## F-covered α-cristobalite SiO$_2$(101) (F coverage = 4.9 nm⁻²), N atom (bonded to 2 C and Sn, and to Si of the surface) of intact adsorbed Sn(NMe2)4, adsorption density 0.61 nm⁻²
r²SCAN ΔSCF on r²SCAN+rVV10 geometries results
remark: not checked against measurements
N 1s BE shift vs. N bonded to 2 C and Sn in Sn(NMe2)4(g): 1.99 eV
N 1s core-level shift in the initial-state approximation, referenced to N bonded to 2 C and Sn in gaseous tetrakis(dimethylamino)tin: 2.79 eV
ΔE$_{FS}$, final-state part of the N 1s CLS referenced to N bound to 2 C and Sn in gaseous Sn(N(CH3)2)4: -0.80 eV

## bare zinc-blende ZnS(110), N atom (bonded to 2 H and C, and to Zn of the surface; donating an H bond to S) of intact adsorbed aniline, adsorption density 0.82 nm⁻²
r²SCAN ΔSCF on r²SCAN+rVV10 geometries results
remark: not checked against measurements
N 1s binding energy minus that of N bonded to 2 H and C in gas-phase aniline: 0.36 eV
initial-state part of the N 1s shift (relative to N bonded to 2 H and C in gaseous aniline): 2.07 eV
final-state (screening) part of the N 1s shift (relative to N bonded to 2 H and C in gaseous aniline): -1.71 eV

## cubic gallium monophosphide, defect pair of a nitrogen-on-phosphorus substitution and a silicon-on-gallium substitution, charge -1, atom: N with 1 Si at 1.72 Å and 2 Ga at 1.95 Å, part of the defect
PBEsol ΔSCF on r²SCAN geometries results
remark: such values missed their lab check; one k-point can split like atoms by about 0.3 eV
N 1s core-level binding energy shift relative to substitutional N on the P site in charge state 0: -1.25 eV

## bare W(110), N atom (bonded to 2 C and Zr) of intact adsorbed Zr(NMe2)4, coverage 0.88 per nm²
PBEsol ΔSCF on r²SCAN+rVV10 geometries results
remark: not checked against measurements; at best metastable, as a reacted form is lower; the hole is probably overscreened in this small cell; a charge-transfer final state, so the main line may lie higher
N 1s binding energy plus the adsorbate-free surface's work function, minus the 1s binding energy of N bonded to 2 C and Zr in gas-phase Zr(NMe2)4: 0.17 eV

## pseudomorphic Al0.25Ga0.75N on GaN(0001), N atom (bonded to 1 Al at 1.92 Å and 3 Ga at 1.94 to 1.97 Å; 3.2 Å from the defect's centre; 1.0 Å into the Al0.25Ga0.75N from the interface at the Ga face (0001) of GaN) at an N vacancy (charge +1; 1.6 Å into the GaN from the interface at the Ga face (0001) of GaN) in a stack
HSE06 ΔSCF results
remark: atoms' shifts narrowly missed their lab check; one small model of the interface; the alloy is an ordered stand-in; includes this model's interface dipole
N 1s XPS chemical shift relative to the average binding energy inside defect-free GaN: 0.40 eV

## orthorhombic Hf$_{0.5}$Zr$_{0.5}$O$_2$ sandwiched between two TiN(111) electrodes, N atom (bonded to 4 Ti at 1.85 to 2.42 Å; 2.2 Å from the defect's centre; 0.4 Å into the electrode from the electrode's outer plane that the polarization points towards) at interstitial O (2.6 Å into the electrode from the electrode's outer plane that the polarization points towards) in a stack
LAK ΔSCF on r²SCAN geometries results
remark: atoms' shifts narrowly missed their lab check; one small model of the interface; a lower structure may be missing; the stack's own moments are left out
ΔBE (N 1s, same atom, with defect minus without): -1.23 eV

## bare TiN(100) surface, N atom (in C4H10N; bonded to 2 C, and to Ti of the surface) of the adsorbed product of the step SiH2(NEt2)2 → SiH2(NEt2)* + NEt2*, adsorption density 0.86 nm⁻²
PBEsol ΔSCF on r²SCAN+rVV10 geometries results
remark: not checked against measurements; the program warned about the relaxation's electronic state; the product may have lower forms; the hole is probably overscreened in this small cell
core-level N 1s binding-energy shift (relative to N bonded to 2 C and Si in gaseous SiH2(NEt2)2, after adding the adsorbate-free surface's work function): -2.89 eV

## HfZrO4 (space group Pc), N on O's site next to Y on Zr's site, polar orthorhombic phase, Hf and Zr in alternate (001) planes, charge +2, on the O site with 2 Hf at 2.04 to 2.13 Å and 1 Zr at 2.17 Å, atom: N with 2 O at 1.47 to 1.48 Å and 2 Hf at 2.11 to 2.27 Å, part of the defect
PBEsol ΔSCF on r²SCAN geometries results
remark: such values missed their lab check
N 1s core-level binding energy shift relative to substitutional N on the O site in charge state -1: 5.91 eV

## h-BN (space group P63/mmc), Si on B's site next to a vacancy of N, at the measured lattice, charge +2, atom: N with 2 B at 1.43 to 1.46 Å and 1 Si at 1.70 Å, 1.7 Å from the defect
HSE06 ΔSCF on r²SCAN geometries results
remark: such values missed their lab check
N 1s core-level shift (CLS) referenced to the ideal bulk crystal: 1.68 eV

## bare Pt(111), N atom (bonded to 2 C and Hf, and to Pt of the surface; one of 3 alike) of intact adsorbed HfCp(NMe2)3, coverage 0.94 per nm²
RPBE ΔSCF on r²SCAN+rVV10 geometries results
remark: not checked against measurements
core-level N 1s binding-energy shift (relative to N bonded to 2 C and Hf in gaseous HfCp(NMe2)3, a mean over 3 such atoms, after adding the adsorbate-free surface's work function): 1.49 eV

## alpha-aluminum(III) oxide (space group R-3c), defect pair of a magnesium-on-aluminum substitution and a nitrogen-on-oxygen substitution, charge +2, atom: N with 2 O at 1.49 to 1.50 Å, 2 Al at 2.09 to 2.20 Å and 1 Mg at 2.13 Å, part of the defect
PBEsol ΔSCF on r²SCAN geometries results
remark: such values missed their lab check
N 1s core-level binding energy shift relative to substitutional N on the O site in charge state -1: 7.86 eV

## bare GaAs(110) surface, N atom (bonded to H and 2 Si, and to Ga of the surface) of intact adsorbed SiMe3(NHSiMe3), adsorption density 0.74 nm⁻²
r²SCAN ΔSCF on r²SCAN+rVV10 geometries results
remark: not checked against measurements
core-level N 1s binding-energy shift relative to N bonded to H and 2 Si in gaseous SiMe3(NHSiMe3): 0.58 eV
initial-state part of the N 1s shift (relative to N bonded to H and 2 Si in gaseous SiMe3(NHSiMe3)): 2.66 eV
final-state (screening) part of the N 1s shift (relative to N bonded to H and 2 Si in gaseous SiMe3(NHSiMe3)): -2.08 eV